Q: What does PBEsol on HSE06 geometries give for Mg on Hf's site next to Sc on Hf's site in HfO2 [Pca21] (charge 0, spin 1/2, about C1 symmetry, nucleus: Hf with 7 O at 2.07 to 2.23 Å, 2.12 Å from the atom with the most spin) (remark: a lower, rearranged state exists; the electron may be partly the host's own; the isotropic part lacks core polarization)?
A: The A<sub>iso</sub>(¹⁷⁷Hf) is -14.5 MHz and the ¹⁷⁷Hf dipolar HFC A<sub>dip</sub> (A∥ = A<sub>iso</sub> + 2A_dip) is -0.45 MHz.

Task: estimate the HSE06 hybrid DFT result for La on Hf's site next to Sc on Hf's site in HfZrO4 [Pc] (polar orthorhombic phase, Hf and Zr in alternate (001) planes, charge -1, spin 1/2, about C1 symmetry, nucleus: Hf with 7 O at 2.05 to 2.20 Å, 3.12 Å from the atom with the most spin) (remark: this charge is never the stable one; the isotropic part lacks core polarization).
Answer: A<sub>iso</sub>(¹⁷⁷Hf) -8.16 MHz and ¹⁷⁷Hf dipolar HFC A<sub>dip</sub> (A∥ = A<sub>iso</sub> + 2A_dip) -0.26 MHz